First-principles data

Within BEEF-vdW, PrPdCu4 (F-43m) (remark: 4f moments left out) is found to have a net magnetization of 0.00 μB/atom.
BaCa2Mg3Si3 (P4/nmm) was studied in PBE, where its net magnetization equals 0.00 μB/atom.
Within r2SCAN, TiReP (P-62m) is found to have a net magnetization of 0.00 μB/atom.
Cs2Li2SiO4 (P-1) was studied in r2SCAN, where its net magnetization equals 0.00 μB/atom.
Within r²SCAN+D4, boron monoselenide (R-3m) is found to have a net magnetization of 0.00 μB/atom.
Ta2CS2 (R3m) was studied in r²SCAN+rVV10, where its net magnetization equals 0.00 μB/atom.
Within r²SCAN+rVV10, MgGaAlTe4 (I-4) is found to have a net magnetization of 0.00 μB/atom.
Within r2SCAN, betaII-lithium zinc orthosilicate is found to have a net magnetization of 0.00 μB/atom.